First-principles data

clean Si(001)-(2×1) surface, band of the antisymmetric deformation of GeH3 bonded to Ge (2 modes per cell) at the reacting site after the step GeH4(g) → GeH3* + H* (at neighbouring atoms of two dimers in one row (bare Si and bare Ge)), lateral cell size 2.4 nm² by rev-vdW-DF2 (remark: not checked against measurements; the product may have lower forms) -> infrared intensity (per cell, field normal to the surface) 0.9 km/mol
hydroxyl-terminated monoclinic HfO2(-111) with 2.3 terminal and 2.3 bridged OH per nm², band of the O-H stretch of OH bonded to Hf (one mode per cell) at the reacting site before the step O-H* + HfCl4 → O-HfCl3* + HCl, lateral cell size 1.3 nm² by DFT (PBEsol) (remark: not checked against measurements; rough, from few k-points) -> infrared intensity (per cell, summed over both in-plane directions) 9.8 km/mol
bare AlN(10-10), band of the antisymmetric Si-C stretch of CH3 bonded to Si (mixed with the rock of CH3 bonded to Si; one mode per cell) at the reacting site after the step SiMe3(NMe2) → SiMe3* + NMe2*, lateral cell size 0.9 nm² by rev-vdW-DF2 (remark: not checked against measurements; the product may have lower forms) -> infrared intensity (per cell, field normal to the surface) 0.0 km/mol
bare Ru(0001), band of the in-plane vibration of H bonded to three Ru (the higher in wavenumber of 2 such; one mode per cell) at the reacting site after the step N2H4 → NHNH2* + H* (N2H4 dissociates at a bond to H), 1.0 nm² cell by rev-vdW-DF2 (remark: not checked against measurements; the product may have lower forms) -> infrared intensity (per cell, field normal to the surface) 0.1 km/mol
amorphous SiO2 with 4.1 OH/nm², band of the antisymmetric C-H stretch of CH3 bonded to N (mixed with the antisymmetric C-H stretch of CH3 bonded to Si; the higher in wavenumber of 2 such; 2 modes per cell) at the reacting site after the step O-H* + SiMe3(NMe2) → O-SiMe2(NMe2)* + CH4, lateral cell size 1.5 nm² by DFT (PBEsol) (remark: not checked against measurements; one small patch, and a learned potential made the glass; the product may have lower forms; rough, from few k-points) -> infrared intensity (per cell, summed over both in-plane directions) 17 km/mol
H-covered Ge(111), band of the wag of AsH2 bonded to Ge (one mode per cell) at the reacting site after the step AsH3(g) + H* → AsH2* + H2(g) (at a surface Ge atom), 1.2 nm² cell by r2SCAN+rVV10 (remark: not checked against measurements; this method's intensities are noisy on Si and Ge, and weak ones by twofold or more; the product may have lower forms) -> infrared intensity (per cell, field normal to the surface) 3.1 km/mol
β-Si3N4(0001) with 6.0 NH2/nm² and 6.0 NH/nm², band of the antisymmetric N-H stretch of hydrogen-bonded NH2 bonded to Si (one mode per cell) at the reacting site before the step N-MoF5* + NH3 → N-MoF4(NH2)* + HF (earlier: MoF6 binds at N-H and loses F as HF; one surface proton had also moved), lateral cell size 1.5 nm² by DFT (PBEsol) (remark: not checked against measurements; rough, from few k-points) -> infrared intensity (per cell, summed over both in-plane directions) 73 km/mol
hydroxylated α-Al2O3(0001) with a bridging OH density of 15.3 nm⁻², band of the antisymmetric Hf-Cl stretch of Cl bonded to Hf (one mode per cell) at the reacting site after the step O-H* + HfCl4 → O-HfCl3* + HCl, lateral cell size 1.4 nm² by r2SCAN+rVV10 (remark: not checked against measurements; the product may have lower forms; less sure, as it couples to atoms that were held) -> infrared intensity (per cell, field normal to the surface) 1.7 km/mol
hydroxylated monoclinic ZrO2(-111) slab carrying 4.5 bridging OH groups per square nanometer, band of the bend of OH bonded to two Zr (the 4th highest in wavenumber of 4 such; one mode per cell) at the reacting site after the step O-H* + MoO2Cl2 → O-MoO2Cl* + HCl, lateral cell size 1.3 nm² by rev-vdW-DF2 (remark: not checked against measurements; the product may have lower forms) -> infrared intensity (per cell, field normal to the surface) 14 km/mol